First-principles data

Compound	Symmetry	System	Theory	Result
TiW$_2$	I4/mmm, no. 139	(100) surface, film thickness 11.0 Å	EAM (force field)	γ$_{surf}$ 2.41 J m-2
HfSn$_3$S$_2$Se$_6$	Pm, no. 6	Cl$_{\mathrm{S}}$ (next to 3 Sn), substitution level 1/8	rVV10	substitution energy -1.18 eV